Task: estimate the harmonic transition-state theory on r2SCAN+rVV10//rev-vdW-DF2 result for the reaction Ru(cymene)(chd)* → Ru(cyclo[CH2CHCHCHCHCH])(cymene)* + H* on Ru(10-15) precovered with 5.9 CO per nm² (1.69 nm² cell, chd: 1,3-cyclohexadiene, cymene: p-cymene) (remark: the same calculation in rev-vdW-DF2 missed its lab check on clean surfaces' barriers; the barrier may be too high, as the path starts above the reactants' lowest state; any barrier to entering the layer is left out; may be too fast, as any rise to the separated fragments isn't counted).
Answer: log10 of the reactive sticking coefficient at 300 °C, neglecting site blocking by the layer 0.0

Q: What does harmonic transition-state theory on rev-vdW-DF2 give for the reaction IrCp(CO)2* → Ir(cyclo[CCHCHCHCH])(CO)2* + H* on Ir(111) precovered with 3.7 NH per nm² (1.61 nm² cell) (remark: this method missed its lab check on clean surfaces' barriers; the layer has a lower arrangement that the search missed; the layer rearranges into a higher form than its reference, and a lower one may exist; the search may have missed a lower arrangement of the layer; may be too fast, as any rise to the separated fragments isn't counted)?
A: The log10 of the reactive sticking coefficient at 300 °C, neglecting site blocking by the layer is 0.0.

Q: What does harmonic transition-state theory on RPBE//rev-vdW-DF2 give for CH3OH* decomposition to CH2OH* and H* on the (111) face of rhodium carrying 1.3 acetylacetonate groups per square nanometer (1.57 nm² cell, acac: acetylacetonate) (remark: any barrier to entering the layer is left out)?
A: The log10 of the reactive sticking coefficient at 300 °C, neglecting site blocking by the layer is -11.2.

Task: estimate the harmonic transition-state theory on optB88-vdW//rev-vdW-DF2 result for *CH3CH2OH → *CH3CH2O + *H on PF3*-precovered Mo(110), 3.6 PF3* nm⁻² (cell cross-section 1.12 nm^2) (remark: the same calculation in rev-vdW-DF2 missed its lab check on clean surfaces' barriers; any barrier to entering the layer is left out).
Answer: log10 of the reactive sticking coefficient at 300 °C, neglecting site blocking by the layer 0.0

Q: What does harmonic transition-state theory on RPBE//rev-vdW-DF2 give for the surface reaction SiH2I2(a) → SiH2I(a) + I(a) on the Si termination of NiSi2(111) in the presence of 15.6 preadsorbed Si atoms per nm² (cell cross-section 1.15 nm^2)?
A: The common logarithm of the reaction probability per molecule striking the surface from the gas at 300 °C is -12.0.

Task: estimate the harmonic transition-state theory on rev-vdW-DF2 result for the dissociation of adsorbed AlI3 into adsorbed AlI2 and I on N(CH3)2-precovered Al/Sc-terminated Al3Sc(111) (4.3 N(CH3)2/nm²) (cell cross-section 1.16 nm^2) (remark: this method missed its lab check on clean surfaces' barriers; the layer rearranges into a higher form than its reference, and a lower one may exist; any barrier to entering the layer is left out; may be too fast, as any rise to the separated fragments isn't counted).
Answer: log10 of the reactive sticking coefficient at 300 °C, neglecting site blocking by the layer -3.7

Task: estimate the harmonic transition-state theory on RPBE//rev-vdW-DF2 result for the reaction TaF5* → TaF4* + F* on Al-terminated Al3Ta(110) precovered with 17.2 Al per nm² (1.4 nm² cell) (remark: may be too fast, as any rise to the separated fragments isn't counted).
Answer: common logarithm of the reaction probability per molecule striking the surface from the gas at 300 °C -10.0

Q: What does harmonic transition-state theory on RPBE//rev-vdW-DF2 give for the reaction C2H2* → CHC* + H* on Ru/Si-terminated CsCl-type RuSi(110) precovered with 14.4 Si per nm² (cell cross-section 0.97 nm^2) (remark: the barrier may be too high, as the path starts above the reactants' lowest state; the surface itself rearranges; the barrier may be too low, as DFT didn't follow the whole path)?
A: The common logarithm of the reaction probability per molecule striking the surface from the gas at 300 °C is -5.7.

Q: What does harmonic transition-state theory on rev-vdW-DF2 give for the reaction Mo(C6H6)2* → Mo(cyclo[CCHCHCHCHCH])(C6H6)* + H* on Si-terminated tetragonal MoSi2(112) precovered with 6.1 Cl per nm² (1.65 nm² cell) (remark: this method missed its lab check on clean surfaces' barriers; the surface itself rearranges; the layer rearranges into a higher form than its reference, and a lower one may exist; the search may have missed a lower arrangement of the layer; may include a further rebuilding of the surface; any barrier to entering the layer is left out; only an estimate, as no saddle converged; may be too fast, as any rise to the separated fragments isn't counted)?
A: The log10 of the reactive sticking coefficient at 300 °C, neglecting site blocking by the layer is -5.5.

Q: What does harmonic transition-state theory on RPBE//rev-vdW-DF2 give for the reaction NiCp2* → Ni(cyclo[CCHCHCHCH])(Cp)* + H* on Ni/Si-terminated NiSi(111) precovered with 7.8 Ni per nm² (cell cross-section 1.54 nm^2) (remark: the barrier may be far too high, as the path may not begin at the reactant's lowest pose; may be too fast, as any rise to the separated fragments isn't counted)?
A: The common logarithm of the reaction probability per molecule striking the surface from the gas at 300 °C is -3.0.

Task: estimate the harmonic transition-state theory on optB88-vdW//rev-vdW-DF2 result for the reaction Co(Me-amd)2* → Co(CH3NC(CH2)NCH3)(Me-amd)* + H* on Si-terminated CoSi2(111) precovered with 6.1 I per nm² (1.49 nm² cell, Me-amd: N,N'-dimethylacetamidinate) (remark: the same calculation in rev-vdW-DF2 missed its lab check on clean surfaces' barriers; the surface itself rearranges; the search may have missed a lower arrangement of the layer; may be too fast, as any rise to the separated fragments isn't counted).
Answer: log10 of the reactive sticking coefficient at 300 °C, neglecting site blocking by the layer -13.4